Calculated properties

compound; theory; result
ThSe (100) on top of LaCuO₂ (011̄2); r2SCAN+rVV10; "shortest nearest-neighbour distance across the interface 2.30 Å; interfacial dipole energy 0.816 eV"
Nb (100) on top of MgGeP₂ (110); r2SCAN+rVV10; "shortest nearest-neighbour distance across the interface 2.47 Å; interfacial dipole energy -1.01 eV"
Zr (0001) on top of Bi₂Al₄O₉ (100); r2SCAN+rVV10; "shortest nearest-neighbour distance across the interface 2.09 Å; interfacial dipole energy 2.56 eV"
CaIn₂P₂ (0001) on top of GaAs (111)A, coincidence cell 3; r2SCAN+rVV10; shortest nearest-neighbour distance across the interface 2.66 Å
Fm-3m HfN(100) on I4/mmm Ba2ZrO4(001); r2SCAN+rVV10; "shortest nearest-neighbour distance across the interface 2.01 Å; interfacial dipole energy 1.81 eV"
CuMnAs (100) on top of Bi₂O₂Se (101); r2SCAN+rVV10; "shortest nearest-neighbour distance across the interface 1.87 Å; interfacial dipole energy 0.591 eV"
Ir₂P (100) on top of Ba₂ZnO₃ (001); r2SCAN+rVV10; "shortest nearest-neighbour distance across the interface 2.12 Å; interfacial dipole energy 2.77 eV"
TiN (100) on top of BaAgSb (101̄0); r2SCAN+rVV10; "shortest nearest-neighbour distance across the interface 2.33 Å; interfacial dipole energy -0.392 eV"
Sr₃Ti₂O₇ (001) on top of Si₃Ge (110) [diamond structure (100)]; r2SCAN+rVV10; "shortest nearest-neighbour distance across the interface 1.68 Å; interfacial dipole energy -3.86 eV"
Pt (111) on top of Rb₂Te (111), coincidence cell 2; r2SCAN+rVV10; "shortest nearest-neighbour distance across the interface 2.59 Å; interfacial dipole energy 4.47 eV"
Al₄C₃ (0001) on top of cubic C (111); r2SCAN+rVV10; shortest nearest-neighbour distance across the interface 1.88 Å
Mg₂Ge (111) on top of cubic C (111); r2SCAN+rVV10; shortest nearest-neighbour distance across the interface 2.06 Å